First-principles data

r2SCAN+rVV10 gives a single adatom of Ta on a one-layer-thick MoS2 sheet (no reaction with the surface) (remark: this method missed its lab check; rests on an intact structure that is metastable against reacting with the surface) an Eb = E_slab + E_atom − E_slab+atom of 3.08 eV. DFT (PBEsol) predicts that a single Ag adatom on Si(111), with one H on each top Si atom (unreacted with the surface) (remark: the same calculation in r2SCAN+rVV10 missed its lab check) has an Eb = E_slab + E_atom − E_slab+atom of 0.93 eV. r2SCAN+rVV10 predicts that a single W adatom on bare ZrN(100) (unreacted with the surface) (remark: this method missed its lab check) has an Eb = E_slab + E_atom − E_slab+atom of 4.08 eV. r2SCAN+rVV10 predicts that a single Mo adatom on the Ti(0001) surface (no reaction with the surface) (remark: this method missed its lab check; the slab's magnetism may be an artefact) has an Eb = E_slab + E_atom − E_slab+atom of 4.05 eV. DFT (PBEsol) gives a single Cu adatom on the Ru(0001) surface (no reaction with the surface) (remark: the same calculation in r2SCAN+rVV10 missed its lab check) an Eb = E_slab + E_atom − E_slab+atom of 3.62 eV. rev-vdW-DF2 predicts that Rh/GaN(10-10) (single adatom, bare surface) (no reaction with the surface) (remark: the same calculation in r2SCAN+rVV10 missed its lab check) has an Eb = E_slab + E_atom − E_slab+atom of 3.42 eV. r2SCAN+rVV10 gives a single Au adatom on the Pt(111) surface (no reaction with the surface) (remark: this method missed its lab check; the program warned about an electronic state) an Eb = E_slab + E_atom − E_slab+atom of 3.36 eV. rev-vdW-DF2 gives a single Au adatom on bare GaAs(110) (unreacted with the surface) (remark: the same calculation in r2SCAN+rVV10 missed its lab check) an Eb = E_slab + E_atom − E_slab+atom of 2.25 eV. r2SCAN+rVV10 gives a single Al adatom on monolayer h-BN (unreacted with the surface) (remark: this method missed its lab check) an Eb = E_slab + E_atom − E_slab+atom of 0.30 eV. DFT (PBEsol) predicts that a single Sb adatom on α-cristobalite SiO2(101) with 4.9 single silanols per nm² (unreacted with the surface) (remark: the same calculation in r2SCAN+rVV10 missed its lab check) has an Eb = E_slab + E_atom − E_slab+atom of 0.04 eV. HSE06+D3(BJ)//r2SCAN+rVV10 predicts that a single bismuth atom supported on bare m-HfO2(-111) (no reaction with the surface) (remark: the same calculation in r2SCAN+rVV10 missed its lab check) has an Eb = E_slab + E_atom − E_slab+atom of 1.17 eV. r2SCAN+rVV10 gives a single Ir adatom on bare bixbyite In2O3(111) (reactive adsorption included) (remark: this method missed its lab check; it reacts with the surface, and a lower structure may well be missing) an Eb = E_slab + E_atom − E_slab+atom of 4.43 eV. DFT (PBEsol) predicts that a single Bi adatom on bare α-Al2O3(0001) (unreacted with the surface) (remark: the same calculation in r2SCAN+rVV10 missed its lab check) has an Eb = E_slab + E_atom − E_slab+atom of 1.00 eV. rev-vdW-DF2 predicts that a single Rh adatom on β-Si3N4(0001) with 6.0 Si-H and 6.0 NH per nm² (reactive adsorption included) (remark: the same calculation in r2SCAN+rVV10 missed its lab check; it reacts with the surface, and a lower structure may well be missing) has an Eb = E_slab + E_atom − E_slab+atom of 3.27 eV. DFT (PBEsol) gives a single Cu adatom on bare C54-TiSi2(001) (reactive adsorption included) (remark: the same calculation in r2SCAN+rVV10 missed its lab check; may include a change of the surface itself; it reacts with the surface, and a lower structure may well be missing; the thin slab distorts; the surface is metastable, as it has a lower form) an Eb = E_slab + E_atom − E_slab+atom of 4.06 eV. rev-vdW-DF2 predicts that a single Ru adatom on bare MgO(100) (unreacted with the surface) (remark: the same calculation in r2SCAN+rVV10 missed its lab check) has an Eb = E_slab + E_atom − E_slab+atom of 1.44 eV. r2SCAN+rVV10 gives a single Ru adatom on the Cu(100) surface (no reaction with the surface) (remark: this method missed its lab check) an Eb = E_slab + E_atom − E_slab+atom of 3.85 eV. DFT (PBEsol) predicts that Sb on graphene (one adsorbed atom) (no reaction with the surface) (remark: the same calculation in r2SCAN+rVV10 missed its lab check) has an Eb = E_slab + E_atom − E_slab+atom of 0.04 eV. DFT (PBEsol) gives a single Ti atom adsorbed on the pristine β-Mo2N(001) surface (no reaction with the surface) (remark: the same calculation in r2SCAN+rVV10 missed its lab check) an Eb = E_slab + E_atom − E_slab+atom of 5.14 eV. DFT (PBEsol) predicts that a single Ru adatom on TiN(111), with a full layer of O in the places of the next N, and H on one O in three (no reaction with the surface) (remark: the same calculation in r2SCAN+rVV10 missed its lab check; rests on an intact structure that is metastable against reacting with the surface; an idealized termination) has an Eb = E_slab + E_atom − E_slab+atom of 2.78 eV. DFT (PBEsol) gives a single Cu adatom on the Ta(110) surface (no reaction with the surface) (remark: the same calculation in r2SCAN+rVV10 missed its lab check) an Eb = E_slab + E_atom − E_slab+atom of 3.99 eV. RPBE gives a single Ag adatom on the Ir(111) surface (no reaction with the surface) (remark: the same calculation in r2SCAN+rVV10 missed its lab check) an Eb = E_slab + E_atom − E_slab+atom of 2.04 eV. rev-vdW-DF2 predicts that a single Ir adatom on clean α-MoO3(010) (no reaction with the surface) (remark: the same calculation in r2SCAN+rVV10 missed its lab check) has an Eb = E_slab + E_atom − E_slab+atom of 4.54 eV. RPBE predicts that a single tungsten adatom on the clean (001) face of tetragonal W2N isostructural with β-Mo2N (no reaction with the surface) (remark: the same calculation in r2SCAN+rVV10 missed its lab check; rests on an intact structure that is metastable against reacting with the surface; the surface is metastable, as it has a lower form) has an Eb = E_slab + E_atom − E_slab+atom of 5.16 eV.